First-principles data

At the PBE0-D3(BJ)/SMD//B3LYP-D4 with 12 explicit outer waters level, the aqueous equilibrium [Ru(H2PO4)(H2O)5]²⁺ + H2PO4⁻ ⇌ [Ru(H2PO4)2(H2O)4]⁺ + H2O (ligand, in any protonation state: phosphate) (remark: the same calculation in ωB97M-V/SMD missed its lab check; the method's mean absolute error on like measurements is 2.2 log units) shows a log10 of the binding constant at 25 °C of 2.1.

At the ωB97M-V/SMD//B3LYP-D4 with 12 explicit outer waters level, the aqueous equilibrium [CdF(H2O)5]⁺ + F⁻ ⇌ [CdF2(H2O)4] + H2O (remark: this method missed its lab check; the method's mean absolute error on like measurements is 1.8 log units) shows a log10 of the binding constant at 25 °C of -2.1 and a standard Gibbs energy of reaction at 25 °C of 11.7 kJ/mol.

At the LC-ωPBE-D3(BJ)/SMD//B3LYP-D4 with no outer waters level, the reaction [Co(C2H8N2)(H2O)4]²⁺ + C2H8N2 ⇌ [Co(C2H8N2)2(H2O)2]²⁺ + 2 H2O in aqueous solution (ligand, in any protonation state: ethylenediamine) (remark: the same calculation in ωB97M-V/SMD missed its lab check; the method's mean absolute error on like measurements is 8.8 log units) shows a log10 of the binding constant at 25 °C of 12.1.

At the ωB97M-V/C-PCM//B3LYP-D4 with no outer waters level, the formation of [Pt(NH3)4]²⁺ from [Pt(NH3)3(H2O)]²⁺ and NH3 in aqueous solution with release of H2O (remark: the same calculation in ωB97M-V/SMD missed its lab check) shows a log10 of the binding constant at 25 °C of 11.9.

According to PBE0-D3(BJ)/SMD//B3LYP-D4 with 12 explicit outer waters, the aqueous equilibrium [Mn(H2O)6]²⁺ + Cl⁻ ⇌ [MnCl(H2O)5]⁺ + H2O (remark: the same calculation in ωB97M-V/SMD missed its lab check; the method's mean absolute error on like measurements is 2.2 log units) has a log10 of the binding constant at 25 °C of -0.3.

At the r2SCAN-D4/SMD//B3LYP-D4 with no outer waters level, the aqueous-phase ligand substitution [Cu(H2O)6]²⁺ + C4H2O4²⁻ → [Cu(C4H2O4)(H2O)3] + 3 H2O (ligand, in any protonation state: maleate) (remark: the same calculation in ωB97M-V/SMD missed its lab check; the method's mean absolute error on like measurements is 8.8 log units) shows a log10 of the binding constant at 25 °C of 18.1.

According to PBE0-D3(BJ)/SMD//B3LYP-D4 with no outer waters, the reaction of [Cu(H2O)6]²⁺ with HO2⁻ in water to give [Cu(HO2)(H2O)4]⁺ and 2 H2O (ligand, in any protonation state: peroxide) (remark: the same calculation in ωB97M-V/SMD missed its lab check; the method's mean absolute error on like measurements is 8.8 log units) has a log10 of the binding constant at 25 °C of 17.6.

According to PBE0-D3(BJ)/SMD//B3LYP-D4 with no outer waters, the reaction [Ru(H2O)6]²⁺ + C2H8N2 ⇌ [Ru(C2H8N2)(H2O)4]²⁺ + 2 H2O in aqueous solution (ligand, in any protonation state: ethylenediamine) (remark: the same calculation in ωB97M-V/SMD missed its lab check; the method's mean absolute error on like measurements is 8.8 log units) has a log10 of the binding constant at 25 °C of 25.1.

At the ωB97M-V/SMD//B3LYP-D4 with 12 explicit outer waters plus a DLPNO-CCSD(T) correction found without them level, the equilibrium [BF3(H2O)](aq) + F⁻(aq) ⇌ [BF4]⁻(aq) + H2O (remark: the same calculation in ωB97M-V/SMD missed its lab check; the method's mean absolute error on like measurements is 2.3 log units) shows a log10 of the binding constant at 25 °C of 5.5.

At the DLPNO-CCSD(T)/CBS//B3LYP-D4 plus ωB97M-V/SMD solvation with no outer waters level, ligand substitution in water ([Cu(C2H8N2)(H2O)]⁺ + C2H8N2 ⇄ [Cu(C2H8N2)2]⁺ + H2O) (ligand, in any protonation state: ethylenediamine) (remark: the same calculation in ωB97M-V/SMD missed its lab check; the method's mean absolute error on like measurements is 9.5 log units) shows a log10 of the binding constant at 25 °C of 6.9.

At the r2SCAN-D4/SMD//B3LYP-D4 with 12 explicit outer waters level, the reaction [Sc(HO2)(H2O)5]²⁺ + HO2⁻ ⇌ [Sc(HO2)2(H2O)4]⁺ + H2O in aqueous solution (ligand, in any protonation state: peroxide) (remark: the same calculation in ωB97M-V/SMD missed its lab check; the method's mean absolute error on like measurements is 1.9 log units) shows a log10 of the binding constant at 25 °C of 7.1.

According to r2SCAN-D4/SMD//B3LYP-D4 with no outer waters, the formation of [Pb(NH3)5]²⁺ from [Pb(NH3)4(H2O)]²⁺ and NH3 in aqueous solution with release of H2O (remark: the same calculation in ωB97M-V/SMD missed its lab check; the method's mean absolute error on like measurements is 8.8 log units) has a log10 of the binding constant at 25 °C of 0.1.

According to DLPNO-CCSD(T)/CBS//B3LYP-D4 plus ωB97M-V/SMD solvation with no outer waters, [Ga(H2O)6]³⁺(aq) + C6H4NO2⁻(aq) ⇌ [Ga(C6H4NO2)(H2O)4]²⁺(aq) + 2 H2O (ligand, in any protonation state: picolinate) (remark: the same calculation in ωB97M-V/SMD missed its lab check; the method's mean absolute error on like measurements is 9.5 log units) has a log10 of the binding constant at 25 °C of 21.3.

According to PBE0-D3(BJ)/SMD//B3LYP-D4 with 12 explicit outer waters, the aqueous equilibrium [Ni(C6H4O2)(H2O)4] + C6H4O2²⁻ ⇌ [Ni(C6H4O2)2(H2O)2]²⁻ + 2 H2O (ligand, in any protonation state: catecholate) (remark: the same calculation in ωB97M-V/SMD missed its lab check; the method's mean absolute error on like measurements is 2.2 log units) has a log10 of the binding constant at 25 °C of 8.0.

According to r2SCAN-D4/SMD//B3LYP-D4 with 12 explicit outer waters, the aqueous-phase complexation of [TiCl5(H2O)]⁻ with Cl⁻ yielding [TiCl6]²⁻ and H2O (remark: the same calculation in ωB97M-V/SMD missed its lab check; the method's mean absolute error on like measurements is 1.9 log units) has a log10 of the binding constant at 25 °C of -6.3.

According to ωB97M-V/SMD//B3LYP-D4 with no outer waters, the aqueous equilibrium [CoF3(H2O)2]⁻ + F⁻ ⇌ [CoF4]²⁻ + 2 H2O (remark: this method missed its lab check; the method's mean absolute error on like measurements is 8.1 log units) has a log10 of the binding constant at 25 °C of 10.6 and a standard Gibbs energy of reaction at 25 °C of -60.4 kJ/mol.

According to PBE0-D3(BJ)/SMD//B3LYP-D4 with no outer waters, the aqueous equilibrium [In(H2O)6]³⁺ + C2H7NO ⇌ [In(C2H7NO)(H2O)4]³⁺ + 2 H2O (ligand, in any protonation state: ethanolamine) (remark: the same calculation in ωB97M-V/SMD missed its lab check; the method's mean absolute error on like measurements is 8.8 log units) has a log10 of the binding constant at 25 °C of 9.5.

At the r2SCAN-D4/SMD//B3LYP-D4 with 12 explicit outer waters level, the aqueous complexation reaction [Fe(H2O)6]³⁺ + C2F3O2⁻ = [Fe(C2F3O2)(H2O)5]²⁺ + H2O (ligand, in any protonation state: trifluoroacetate) (remark: the same calculation in ωB97M-V/SMD missed its lab check; the method's mean absolute error on like measurements is 1.9 log units) shows a log10 of the binding constant at 25 °C of 0.9.

At the LC-ωPBE-D3(BJ)/SMD//B3LYP-D4 with no outer waters level, the binding of C3H2O4²⁻ to [Zn(C3H2O4)(H2O)4] in water to give [Zn(C3H2O4)2(H2O)]²⁻ and 3 H2O (ligand, in any protonation state: malonate) (remark: the same calculation in ωB97M-V/SMD missed its lab check; the method's mean absolute error on like measurements is 8.8 log units) shows a log10 of the binding constant at 25 °C of 12.2.

According to LC-ωPBE-D3(BJ)/SMD//B3LYP-D4 with no outer waters, the reaction of [Fe(C2H5NO2)(OH)(H2O)4]²⁺ with C2H4NO2⁻ in water to give [Fe(C2H4NO2)2(H2O)2]⁺ and 3 H2O (ligand, in any protonation state: glycinate) (remark: the same calculation in ωB97M-V/SMD missed its lab check; the method's mean absolute error on like measurements is 8.8 log units) has a log10 of the binding constant at 25 °C of 18.5.

At the r2SCAN-D4/SMD//B3LYP-D4 with no outer waters level, [Cu(H2O)4]⁺(aq) + H2NSO3⁻(aq) ⇌ [Cu(H2NSO3)(H2O)3](aq) + H2O (ligand, in any protonation state: sulfamate) (remark: the same calculation in ωB97M-V/SMD missed its lab check; the method's mean absolute error on like measurements is 8.8 log units) shows a log10 of the binding constant at 25 °C of 5.5.

According to DLPNO-CCSD(T)/CBS//B3LYP-D4 plus ωB97M-V/SMD solvation with no outer waters, the reaction [PtCl(H2O)3]⁺ + Cl⁻ ⇌ [PtCl2(H2O)2] + H2O in aqueous solution (remark: the same calculation in ωB97M-V/SMD missed its lab check; the method's mean absolute error on like measurements is 9.5 log units) has a log10 of the binding constant at 25 °C of 16.6.

At the ωB97M-V/C-PCM//B3LYP-D4 with no outer waters level, the binding of Cl⁻ to [Ag(H2O)5]⁺ in water to give [AgCl(H2O)2] and 3 H2O (remark: the same calculation in ωB97M-V/SMD missed its lab check; a structure keeps a stray imaginary mode) shows a log10 of the binding constant at 25 °C of 8.8.

At the r2SCAN-D4/SMD//B3LYP-D4 with no outer waters level, [Sc(H2O)7]³⁺(aq) + C2H4NO2⁻(aq) ⇌ [Sc(C2H5NO2)(OH)(H2O)4]²⁺(aq) + 2 H2O (ligand, in any protonation state: glycinate) (remark: the same calculation in ωB97M-V/SMD missed its lab check; the method's mean absolute error on like measurements is 8.8 log units) shows a log10 of the binding constant at 25 °C of 19.2.